We ran r2SCAN-D4//ωB97X-D3(BJ) on the gas-phase dissociation GaBr3(NHMe2) → GaBr3 + HNMe2 (remark: not checked against measurements) and found that its bond strength (BDE, 0 K) is 1.53 eV. When the gas-phase dissociation Rh(MeCp)(C4H6) → Rh(C4H6) + MeCp (ligand: butadiene) is calculated with PBE0-D3(BJ)//ωB97X-D3(BJ) (remark: not checked against measurements), the bond strength (BDE, 0 K) is 4.28 eV.